| Compound | Symmetry | Method | Result |
|---|---|---|---|
| Zr₆CoPd₂ | P-62m, no. 189 | r²SCAN | volume 19.6 Å³/atom |
| Sc₄Ni₂PdZn | R-3m, no. 166 | r²SCAN | nearest neighbours (Sc–Ni) 2.76 Å; nearest neighbours (Sc–Pd) 2.79 Å; nearest neighbours (Sc–Zn) 2.80 Å |
| LiCeOTe | P4/nmm, no. 129 | r²SCAN | mean Bader charge (Li) 0.87 e; mean Bader charge (Ce) 2.01 e; mean Bader charge (O) -1.34 e; mean Bader charge (Te) -1.53 e |
| Na3Ag3CuCl8 | C2/m | r²SCAN | electron density of states mass 15 m_e; effective density of conduction states at 300 K 1.4e+21 per cm³; distance to the next conduction band of its spin 2.66 eV; hole mass 2.5 m_e; hole density of states mass 3.8 m_e; effective density of valence states at 300 K 1.9e+20 per cm³ |
| Na3PuTi2S6 | C2/m | HSE | calculated band gap 0.96 eV |
| CaMgAgSn₂ | I-4m2, no. 119 | r²SCAN | energy of formation -0.39 eV/atom |
| Fr2LiCeBr6 | Fm-3m | r2SCAN+U | energy above hull 0.0 meV/atom; density 4.90 g/cm³ |
| Ta₃Si₂ | P4/mbm, no. 127 | r²SCAN | interband ε2 (0.5 eV) 61; interband ε2 (0.75 eV) 48; interband ε2 (1 eV) 37; interband ε2 (1.25 eV) 28; interband ε2 (1.5 eV) 28; interband ε2 (2 eV) 21 |
| Ca₂MgAl | P4/mmm, no. 123 | r²SCAN | permittivity at 633 nm (ε1) -0.56; permittivity at 633 nm (ε2) 17 |
| zirconium selenite (Zr(SeO₃)₂) | P2₁/c, no. 14 | r2SCAN shifted to the HSE06 gap | refractive index at 589 nm (at 8° from c) 1.79; refractive index at 589 nm (along b) 1.92; refractive index at 589 nm (nearly perpendicular to the bc plane) 1.95 |
| La₆P₂NSe₃ | C2/m, no. 12 | r2SCAN+rVV10 | plasma frequency 3.45 eV; rms Fermi velocity 5.48 ×10⁵ m/s; resistivity times mean free path 23.5 ×10⁻¹⁶ Ω m²; lowest plasma frequency 3.04 eV; highest plasma frequency 3.68 eV; resistivity times mean free path along best axis 21.3 ×10⁻¹⁶ Ω m² |
| Ca₂PdZn | P2₁/m, no. 11 | r²SCAN | resistivity times mean free path along worst axis 22.2 ×10⁻¹⁶ Ω m² |